| Formula | Space group | Case | Functional | Result | measured |
|---|---|---|---|---|---|
| GeNa2S3 | P21/c, monoclinic | - | DFT (r2SCAN) | formation energy from the elements -1.00 eV per atom | - |
| GaAlSi2As2 | P63mc | - | an optimally tuned hybrid (PBE-based, with a spin-orbit correction) | calculated E_g^dir − E_g (optimally tuned hybrid) 0.15 eV | - |
| magnesium orthosilicate | R-3, rhombohedral | - | DFT (r2SCAN) | crystal density 2.69 g/cm³; energy relative to competing phases 44 meV/atom; cohesive energy E_c 5.81 eV per atom | Mg2SiO4 (phase not stated): density = 3.21 g/cm³ (orthorhombic) |
| CuLu3O6 | P-1, triclinic | - | r2SCAN+U | crystal density 9.32 g/cm³; energy relative to competing phases 34 meV/atom | - |
| Ga2Sb4SiZn | I-4, tetragonal | temperature: 300 | Boltzmann equation in r2SCAN+rVV10 | direction-averaged lattice thermal conductivity κ_L at 300 K from dispersion-corrected r2SCAN 23.4 W/mK; minimum over directions of the lattice thermal conductivity κ_l at 300 K from r2SCAN Boltzmann transport 21.80 W/mK; max-to-min anisotropy ratio of the phonon thermal conductivity at 300 K from r²SCAN BTE calculations 1.11; ⟨Γ/ω⟩ (phonon BTE, r2SCAN, 300 K) 0.54 %; proportion of κ_L due to wave-like phonon tunnelling at 300 K (Boltzmann equation, r2SCAN) 0.35 % | - |
| F13O2V3 | P21/m, monoclinic | element: O, hole: half | r2SCAN, with half a hole | energy of the first inflection point in the half-core-hole (HCH) oxygen K-edge XANES 531.2 eV; energy of the first O K-edge XANES peak in the half-core-hole approximation 533.1 eV; half-core-hole O K-edge XANES first-peak cross-section 2.303 Mb; E_peak of the most intense O K-edge NEXAFS feature (0.5 core hole) 535.3 eV | - |
| CsRhTe2 | R-3m, rhombohedral | carriers: electrons | PBEsol, with the gap widened to HSE06's | high-frequency dielectric constant with the band gap corrected to the HSE06 value 13.2; static relative permittivity ε_r with the bandgap opened to match HSE06 16.1 | - |
| L12 LuAl3 | Pm-3m | - | r2SCAN, from the optical spectrum | conduction-electron plasma energy 6.20 eV | - |
| Nb2Zr | P-3m1, trigonal | temperature: 300 | self-consistent phonons (a learned potential corrected by r2SCAN+D4, on DFT's structure as the potential relaxed it when warm) | lowest static phonon frequency in the supercell at 300 K (SCPH, r2SCAN-corrected potential) 36 1/cm; static ω of the softest cell-doubling phonon (T = 300 K, SCPH, r²SCAN-corrected ML potential) 63 1/cm; static ω(Γ) of the lowest optical branch at T = 300 K (SCPH, ML potential corrected to r2SCAN) 106 1/cm; anharmonicity measure σ including zero-point motion at 300 K from SCPH with an r2SCAN-corrected potential 0.18; V(300 K) from SCPH with an ML potential corrected to r²SCAN 19.57 Å³ per atom; F_vib(300 K, SCPH, r2SCAN-corrected MLIP) -38.1 meV/atom | - |
| B4SeZr3 | P-6m2, hexagonal | - | a learned potential, harmonic, on a structure that the potential relaxed and DFT didn't | lowest zone-center optical phonon frequency (MLIP, imaginary shown as negative) 156 1/cm; maximum phonon frequency at Γ from a machine-learned interatomic potential (no NAC) 700 1/cm; lowest phonon frequency at cell-doubling wavevectors from a machine-learning potential (negative if imaginary) 83 1/cm; largest imaginary phonon frequency from a machine-learning potential (given as negative, 0 if none) 0 1/cm; highest phonon frequency from a machine-learned interatomic potential 718 1/cm; average vibrational frequency calculated with a machine-learned force field 396 1/cm | - |
| AlBBeO6Ti | R3, rhombohedral | - | r2SCAN+U | B_0 213 GPa | - |
| AlCu3(100) slab | C2/m, monoclinic | - | DFT (r2SCAN) | work function 4.89 eV | - |